{"compound": "In-doped wurtzite AlN with In on 16.7% of cation sites", "system": "(0001) film with ε_xx = ε_yy = +2% in the film plane, one Al40In8N48 SQS supercell, all dipoles reversed together via the layered hexagonal structure", "method": "DFT-r2SCAN", "remark": "not checked against measurements", "switching barrier [meV per formula unit]": 372.6, "energy of the reversed state relative to the start, with the dopants left in place [meV per formula unit]": 0.1, "spontaneous polarization (half the charge switched along c) [μC/cm²]": 121.3}
{"compound": "Ca,W-codoped polar orthorhombic Hf0.5Zr0.5O2 (Pca2₁) with 6.25% Ca and 6.25% W on the cation sites", "system": "0 GPa, Hf14Zr14Ca2W2O64 quasirandom supercell, single configuration, single domain, 1-axis on the long axis, 3-axis on the polarization vector as defined from cubic fluorite", "method": "DFT-PBEsol", "remark": "not checked against measurements", "piezoelectric constant d33 [pm/V]": -2.4, "piezoelectric constant d31 [pm/V]": -3.9, "piezoelectric constant d32 [pm/V]": -2.1, "piezoelectric constant d15 [pm/V]": -3.2, "piezoelectric constant d24 [pm/V]": 9.0, "piezoelectric constant d33,f of a clamped film (along c) [pm/V]": -4.28}